Computed values

1. OH-terminated amorphous SiO2 (4.1 OH nm⁻²), CF3COOH adsorbed, supercell area 1.45 nm², p_gas = 10 Pa: transition-state theory on ωB97M-V//r2SCAN+rVV10 (remark: not checked against measurements; one patch of a glass that a learned potential made; the slab has a lower form) log10 of the equilibrium site occupancy (fraction of sites) by the intact molecule at 250 °C, neglecting reactions -5.0
2. clean W(110) surface, RuO4 adsorbed, supercell area 1.13 nm², p_gas = 10 Pa: transition-state theory on optB88-vdW//r2SCAN+rVV10 (remark: not checked against measurements; a lower, reacted state exists) log10 of the equilibrium site occupancy (fraction of sites) by the intact molecule at 250 °C, neglecting reactions 0.0
3. clean Cu(111) surface, bis(ethylcyclopentadienyl)ruthenium adsorbed on a full inhibitor layer of ethanethiol (bound by EtSH → C2H5S* + ½ H2; 6.1 per nm²), supercell area 1.48 nm², p_gas = 10 Pa: transition-state theory on rev-vdW-DF2//r2SCAN+rVV10 (remark: not checked against measurements; with estimated vibrations) log10 of the equilibrium site occupancy (fraction of sites) by the intact molecule at 250 °C, neglecting reactions -11.4
4. clean Ru(0001) surface, RuO4 adsorbed on a full inhibitor layer of benzenethiol (bound by PhSH → C6H5* + S* + ½ H2; 1.9 per nm²), less one molecule per cell,, supercell area 1.57 nm², p_gas = 10 Pa: transition-state theory on r2SCAN+rVV10 (remark: not checked against measurements; with estimated vibrations) log10 of the equilibrium site occupancy (fraction of sites) by the intact molecule at 250 °C, neglecting reactions 0.0
5. OH-terminated amorphous HfO2 (6.7 OH nm⁻²), MoO2Cl2 adsorbed on a full inhibitor layer of (dimethylamino)trimethylsilane (bound by SiMe3(NMe2) + H* → SiC3H9* + C2H7N; 2.5 per nm²), less one molecule per cell,, supercell area 1.19 nm², p_gas = 10 Pa: transition-state theory on HSE06-D3(BJ)//r2SCAN+rVV10 (remark: not checked against measurements; one patch of a glass that a learned potential made; with estimated vibrations) log10 of the equilibrium site occupancy (fraction of sites) by the intact molecule at 400 °C, neglecting reactions -1.6
6. OH-terminated amorphous Al2O3 (7.2 OH nm⁻²), Mo(CO)6 adsorbed on a full inhibitor layer of aniline (bound by aniline + OH* → C6H6N* + H2O; 4.5 per nm²), less one molecule per cell,, supercell area 1.11 nm², p_gas = 10 Pa: transition-state theory on r2SCAN+rVV10 (remark: not checked against measurements; one patch of a glass that a learned potential made; the slab has a lower form; with estimated vibrations) log10 of the equilibrium site occupancy (fraction of sites) by the intact molecule at 250 °C, neglecting reactions -8.8
7. amorphous Si3N4 with 4.3 NH2 and 4.3 NH per nm², bis(cyclopentadienyl)ruthenium adsorbed on a full inhibitor layer of acetylacetone (enol) (bound by Hacac + NH2* → C5H7O2* + NH3; 3.4 per nm²), 1.16 nm² cell, gas at 10 Pa: transition-state theory on HSE06-D3(BJ)//r2SCAN+rVV10 (remark: not checked against measurements; one patch of a glass that a learned potential made; the slab has a lower form; with estimated vibrations) log10 of the equilibrium site occupancy (fraction of sites) by the intact molecule at 250 °C, neglecting reactions -7.2
8. TiN(111) + 1 ML O (next-layer N sites) + 1/3 ML H (on O), MoO2Cl2 adsorbed on a full inhibitor layer of trimethoxy(propyl)silane (bound by Si(nPr)(OMe)3 + H* → SiC5H13O2* + CH4O; 1.8 per nm²), supercell area 1.62 nm², p_gas = 10 Pa: transition-state theory on optB88-vdW//r2SCAN+rVV10 (remark: not checked against measurements; the adsorbed precursor is ionized, so this holds only at about one per cell; with estimated vibrations) log10 of the equilibrium site occupancy (fraction of sites) by the intact molecule at 400 °C, neglecting reactions -6.3